{"formula": "Rh(111) with adsorbed CCN", "xc": "rev-vdW-DF2", "d(C_ads–Rh_surf), shortest [angstrom]": 1.99, "C–C bond length in the adsorbate [angstrom]": 1.40, "r(C–N) within the adsorbate [angstrom]": 1.17}
{"formula": "nickel monoaluminide (NiAl)", "sg": "No. 221", "case": "under [111] uniaxial tensile stress", "xc": "DFT (r2SCAN)", "lateral strain ε_lat normal to the plane containing the load axis and [1-10] at 1% longitudinal tensile strain [%]": -0.2, "lateral strain ε_lat normal to the plane containing the load axis and [1-10] at 2.5% longitudinal tensile strain [%]": -0.5, "lateral strain ε_lat normal to the plane containing the load axis and [1-10] at 5% longitudinal tensile strain [%]": -1.0, "lateral strain ε_lat normal to the plane containing the load axis and [1-10] at 7.5% longitudinal tensile strain [%]": -1.4, "lateral strain ε_lat normal to the plane containing the load axis and [1-10] at 10% longitudinal tensile strain [%]": -1.9, "lateral strain ε_lat normal to the plane containing the load axis and [1-10] at 12.5% longitudinal tensile strain [%]": -2.4}
{"formula": "polar orthorhombic (Pca21) Hf0.5Zr0.5O2 with Sr on 3.12% of the cation sites and compensating vacancies on 1.56% of the O sites", "case": "(111) film at -2% biaxial strain, one quasi-random Zr16Hf15SrO63 cell", "xc": "r2SCAN+rVV10", "mass density ρ [g cm⁻³]": 8.230, "effective polar optical phonon frequency [cm^-1]": 315}
{"formula": "isolated B⁰–Zn⁰ atom pair", "case": "lowest electronic state found, unrestricted calculation", "xc": "scalar-relativistic r2SCAN", "2M_S at R = 0.8 Å": 3, "2M_S at R = 0.9 Å": 3, "2M_S at R = 1 Å": 3, "2M_S at R = 1.1 Å": 3, "2M_S at R = 1.2 Å": 3, "2M_S at R = 1.3 Å": 3}
{"formula": "the aqueous cleavage of the B-O bond of B(OH)2-OPO(OH)2 (a cluster model of borophosphosilicate glass) by HF", "case": "3 further explicit waters, etchant at 1 mol/L, associative path", "xc": "ωB97M-V/SMD//B3LYP-D4", "remark": "this method missed its lab check", "G(reactant complex) − G(separated reactants) at 25 °C [kJ/mol]": -2.9, "ΔG‡(TS1) vs. separated reactants (B–F formation + H transfer, 25 °C) [kJ/mol]": 28.0, "G(adduct intermediate) − G(separated reactants) at 25 °C [kJ/mol]": -14.9, "ΔG of TS2 vs. separated reactants (B–O cleavage, 25 °C) [kJ/mol]": -0.1, "relative Gibbs energy of the post-reaction complex (25 °C, separated reactants as zero) [kJ/mol]": -14.3}
{"formula": "amorphous multicomponent oxide with In, Ga and Zn cations in a mole ratio of 3:1:1", "case": "O atom (neighbours Zn at 1.96 Å (which has 4 O), Zn at 2.01 Å (4 O), Zn at 2.03 Å (4 O), Zn at 2.05 Å (4 O)), undefected host, quenched structure no. 4, broadening width 1 eV, energies corrected to reproduce the experimental peak in ZnO", "xc": "r2SCAN with a full core hole", "remark": "not checked against measurements; a learned potential made the glass", "σ_peak (O K-edge absorption, 1st of 2 peaks) [Mb]": 1.55, "O K-edge XAS peak cross-section (peak 2 of 2) [Mb]": 0.43}
{"formula": "amorphous InGaZnO4 with a low mass density of 5.24 g cm⁻³", "case": "H atom (of a hydroxyl; nearest O at 0.967 and 2.37 Å; its O has Zn at 1.98 Å (which has 4 O), In at 2.15 Å (5 O), In at 2.31 Å (4 O)) at interstitial H (charge -1; as a hydroxyl; nearest metals Zn at 2.5 Å, In at 2.7 Å, In at 2.7 Å, Zn at 3.1 Å and In at 3.3 Å)", "xc": "LAK on r2SCAN geometries", "remark": "such values missed their lab check, which had only other elements; a learned potential made the glass; it may ionize in a larger cell; metals trap two of the electrons, and in HSE06 such forms are almost never as stable as charge +1; includes a lasting rearrangement of the glass", "²H quadrupole coupling C_Q (eQV_zz/h) [MHz]": 0.297, "quadrupolar asymmetry": 0.00}
{"formula": "V_O+2H complex in a-GaZnO (Ga:Zn = 5:1)", "case": "mean of the values at the individual sites", "xc": "DFT (r2SCAN)", "remark": "a learned potential made the glass; not checked against measurements", "reaction energy per H for filling the vacancy from H2 gas (negative = favorable), charge state 0 when empty and 0 when filled, Fermi level at the CBM [eV]": 0.19, "reaction energy per H for filling the vacancy from H2 gas (negative = favorable), charge state +2 when empty and 0 when filled, Fermi level at the CBM [eV]": -0.15}